Calculated properties

Crystal; Space group; Functional; Result
Hf4C2BiSb; P-6m2; r2SCAN meta-GGA; "C11 207 GPa; C12 126 GPa; C13 95.5 GPa; C33 249 GPa; C44 94.3 GPa"
Cs2ScInBr6; R-3; r²SCAN+rVV10; C15 1.9 GPa
SeS2; P1; r²SCAN+rVV10; "C44 8.9 GPa; C55 8.7 GPa; C66 6.5 GPa; C14 0.3 GPa; C15 -0.2 GPa; C16 -0.1 GPa"
Sc3Sb2S; P-3m1; r2SCAN meta-GGA; "C11 132 GPa; C12 40.5 GPa; C13 56.8 GPa; C33 131 GPa; C44 65.0 GPa; C14 15.4 GPa"
NaTlF4; P3121; r2SCAN meta-GGA; "C11 101 GPa; C12 45.5 GPa; C13 54.3 GPa; C33 84.7 GPa; C44 36.6 GPa; C14 -11.2 GPa"
intermetallic Mg3In2Al; Cmmm; r2SCAN meta-GGA; "C44 19.1 GPa; C55 20.8 GPa; C66 26.3 GPa"
intermetallic Ba6Sr5Ca; Immm; r2SCAN meta-GGA; "C11 20.0 GPa; C12 8.4 GPa; C13 2.5 GPa; C22 14.7 GPa; C23 8.4 GPa; C33 20.3 GPa"
Hf2ZrTaN4 (hafnium zirconium tantalum nitride); P2/m; r2SCAN meta-GGA; C46 66.3 GPa